Computed values

a-Al0.9B0.1O0.33N0.78/gallium nitride; dielectric-dependent PBE0 (remark: a learned potential made the glass); calculated insulator gap 4.51 eV
film of hexagonal SrIn2P2(0001) on tetragonal zinc phosphide (101); r2SCAN+rVV10; work of separation 1.11 J/m²; shortest distance across 2.60 Å; interface dipole 0.0821 eV
Si0.09375Ge0.90625/ZnS0.625Se0.1875Te0.1875 heterostructure on a (110) GaAs substrate; HSE06+SOC (remark: this method failed a lab check: barrier for electrons); electron barrier from the first layer into the second 0.0237 eV
film of rhombohedral SnSb2Te4(0001) on orthorhombic barium germanate (001); r2SCAN+rVV10; work of separation 0.277 J/m²; shortest distance across 3.10 Å; interface dipole 0.327 eV
Pm-3m SrHg(110) on F-43m InSb(110); r2SCAN+rVV10; shortest distance across 2.97 Å; interface dipole -1.48 eV
In0.5Ga0.5As/In0.875Ga0.125As heterostructure on a (001) InP substrate; HSE06+SOC; electron barrier from the first layer into the second -0.175 eV; hole barrier from the first layer into the second -0.107 eV; calculated first layer's gap 0.652 eV; calculated second layer's gap 0.369 eV
Pd5Li2P3 (Cmc21); r2SCAN; volume 14.8 Å³ per atom
film of monoclinic niobium diantimonide (20-1) on cubic gadolinium oxide (110); r2SCAN+rVV10 (remark: this method failed a lab check: work of separation); work of separation 0.775 J/m²
Fm-3m Al(110) on I41/a AgTcO4(112); r2SCAN+rVV10 with HSE06 band edges (remark: this method failed a lab check: a barrier's change between two metals on one substrate); electron barrier 0.183 eV; hole barrier 2.33 eV
Sr0.5Pb0.5HfO3/Ba0.5Pb0.5HfO3 heterostructure on a (001) BiIn0.75Lu0.25O3 substrate; a dielectric-dependent hybrid+SOC; hole barrier from the first layer into the second 0.295 eV; calculated first layer's gap 4.30 eV; calculated second layer's gap 4.41 eV
cubic tantalum carbide (100)/γ-AgI(110) Schottky contact; r2SCAN+rVV10 with HSE06 band edges (remark: this method failed a lab check: a barrier's change between two metals on one substrate); electron barrier 0.592 eV; hole barrier 1.68 eV
cubic strontium titanate (100)/kesterite CZTS(001) interface, coincidence cell 2; r2SCAN+rVV10 with HSE06 band edges; valence offset (film less substrate) -1.91 eV; conduction offset (film less substrate) 0.0997 eV